Simulation summary

When ReSnSe4 in #10 is calculated with DFT (LDA), the density of states N(E) averaged over approximately E_F ± 0.2 eV is 0.739 states/eV per atom, the spin polarization P close to the Fermi level is 14.00 % and the maximum local spin moment is 0.565 μB. When MnGaGe in P4/nmm (+3.6% biaxial strain in the (001) plane, other dimensions held) is calculated with DFT-PBEsol, the density of states N(E) averaged over approximately E_F ± 0.2 eV is 0.747 states/eV per atom, the orbital contribution to the magnetic moment of the most magnetic element is 0.025 μB and the total energy per atom referenced to zero strain is 30.57 meV/atom. When Ga3AuZr2 in #166 is calculated with DFT-r2SCAN, the density of states N(E) averaged over approximately E_F ± 0.2 eV is 0.488 states/eV per atom. We ran DFT-HSE06 on Rh8Ge in #139 ((110) biaxial strain, ε_∥ = +3%, ε_⊥ = 0) and found that its density of states N(E) averaged over approximately E_F ± 0.2 eV is 1.073 states/eV per atom. We ran r2SCAN+SOC on MoBaSe3 in #194 (under 4 GPa) and found that its density of states N(E) averaged over approximately E_F ± 0.2 eV is 0.393 states/eV per atom, its maximum local spin moment is 1.323 μB and its largest absolute orbital contribution to an atom's magnetic moment is 0.037 μB. We ran DFT-HSE06 on Ni2Pt5Co2Pd in #10 (-1% uniaxial strain parallel to [100]) and found that its density of states N(E) averaged over approximately E_F ± 0.2 eV is 0.277 states/eV per atom, its spin polarization P close to the Fermi level is -3.44 %, its maximum local spin moment is 2.461 μB, its total energy per atom referenced to zero strain is 1.059 meV/atom and its uniaxial normal stress (compression negative) is -1.875 GPa. When Ag3Co4 in #139 is calculated with DFT-r2SCAN, the density of states N(E) averaged over approximately E_F ± 0.2 eV is 0.582 states/eV per atom, the spin polarization P close to the Fermi level is -61.32 % and the maximum local spin moment is 1.874 μB. When Au2SrBa3O in #12 (-0.5% uniaxial strain parallel to [010]) is calculated with DFT-r2SCAN, the density of states N(E) averaged over approximately E_F ± 0.2 eV is 0.748 states/eV per atom, the total energy per atom referenced to zero strain is 0.146 meV/atom and the uniaxial normal stress (compression negative) is -0.160 GPa. We ran DFT-HSE06 on Sr4AuZn3 in Pmm2 (-2% biaxial strain in the (001) plane) and found that its density of states N(E) averaged over approximately E_F ± 0.2 eV is 0.672 states/eV per atom and its ⟨σ_∥⟩ (tension positive) is -0.846 GPa. We ran DFT-HSE06 on Ga2Al4IrCe in #123 (under 3 GPa) and found that its density of states N(E) averaged over approximately E_F ± 0.2 eV is 0.307 states/eV per atom. When NiCo4Ru2 in #160 is calculated with DFT-PBEsol, the density of states N(E) averaged over approximately E_F ± 0.2 eV is 1.382 states/eV per atom, the spin polarization P close to the Fermi level is -26.26 % and the maximum local spin moment is 1.659 μB. When Pd3Al in I4/mmm is calculated with MVS, the density of states N(E) averaged over approximately E_F ± 0.2 eV is 0.391 states/eV per atom and the ⟨v_F⟩ is 6.383 10⁵ m/s. When CuFe2Ta3 in #123 is calculated with DFT-PBEsol, the density of states N(E) averaged over approximately E_F ± 0.2 eV is 0.784 states/eV per atom, the spin polarization P close to the Fermi level is 40.02 % and the maximum local spin moment is 1.080 μB. When Ta4MoIr3 in I4/mmm (on the lattice of Zr4MoIr3) is calculated with DFT-HSE06 (remark: doubtful: a control may not isolate what it is meant to, or may not be quite as described), the density of states N(E) averaged over approximately E_F ± 0.2 eV is 0.837 states/eV per atom. When Mn2NbS6 in #12 is calculated with PBEsol+SOC, the density of states N(E) averaged over approximately E_F ± 0.2 eV is 0.417 states/eV per atom, the maximum local spin moment is 2.653 μB and the largest absolute orbital contribution to an atom's magnetic moment is 0.003 μB. When Hf3TaFe4 in P4/mmm is calculated with PBEsol+SOC, the density of states N(E) averaged over approximately E_F ± 0.2 eV is 0.603 states/eV per atom, the maximum local spin moment is 0.638 μB and the largest absolute orbital contribution to an atom's magnetic moment is 0.019 μB. We ran DFT-r2SCAN on SnCd4Se2Te3 in #160 and found that its density of states N(E) averaged over approximately E_F ± 0.2 eV is 0.133 states/eV per atom. We ran DFT-HSE06 on BAl3AsSb3 in #156 and found that its density of states N(E) averaged over approximately E_F ± 0.2 eV is 0.060 states/eV per atom. When Ni4Nb3 in #139 (in the Nb3Pt4 lattice) is calculated with DFT-PBEsol, the density of states N(E) averaged over approximately E_F ± 0.2 eV is 0.756 states/eV per atom. When AgNi2Sc3 in #123 is calculated with DFT-PBEsol, the density of states N(E) averaged over approximately E_F ± 0.2 eV is 0.727 states/eV per atom. When Sn3GaIn2Ag2 in #21 ((100)-plane biaxial strain: +1%) is calculated with DFT (LDA) (remark: doubtful), the density of states N(E) averaged over approximately E_F ± 0.2 eV is 0.340 states/eV per atom. When Li2PtY3 in #164 is calculated with DFT-r2SCAN, the density of states N(E) averaged over approximately E_F ± 0.2 eV is 0.566 states/eV per atom. When SrCu6As2 in P4/mmm is calculated with mBEEF, the density of states N(E) averaged over approximately E_F ± 0.2 eV is 0.278 states/eV per atom. When Li2AuBi in Cmcm is calculated with DFT-HSE06, the density of states N(E) averaged over approximately E_F ± 0.2 eV is 0.084 states/eV per atom. We ran SCAN+rVV10 on Ni3S in C2/m (+5.4% shear strain between [010] and [100]) and found that its density of states N(E) averaged over approximately E_F ± 0.2 eV is 0.918 states/eV per atom. We ran DFT-HSE06 on SnNiMn2 in #123 and found that its density of states N(E) averaged over approximately E_F ± 0.2 eV is 0.318 states/eV per atom, its spin polarization P close to the Fermi level is -17.52 % and its maximum local spin moment is 4.382 μB. We ran DFT-PBEsol on Ga5AlCu2Gd2 in #38 and found that its density of states N(E) averaged over approximately E_F ± 0.2 eV is 0.310 states/eV per atom and its maximum local spin moment is 6.969 μB. When Pt3HgIn2 in P4/mmm is calculated with mBEEF, the density of states N(E) averaged over approximately E_F ± 0.2 eV is 0.430 states/eV per atom. We ran DFT-r2SCAN on PbAlNi in #216 and found that its density of states N(E) averaged over approximately E_F ± 0.2 eV is 0.342 states/eV per atom, its ⟨v_F⟩ is 9.631 10⁵ m/s, its G_VRH is 38.51 GPa, its Hill-averaged Young's modulus is 101.5 GPa, its c11 is 150.6 GPa and its c12 is 63.37 GPa. We ran DFT-r2SCAN on AgRu4Nb3 in #139 and found that its density of states N(E) averaged over approximately E_F ± 0.2 eV is 0.335 states/eV per atom. When Pt6ZrY in #123 is calculated with SCAN, the density of states N(E) averaged over approximately E_F ± 0.2 eV is 0.491 states/eV per atom. When TaSrB4 in #191 is calculated with DFT-HSE06, the density of states N(E) averaged over approximately E_F ± 0.2 eV is 0.222 states/eV per atom.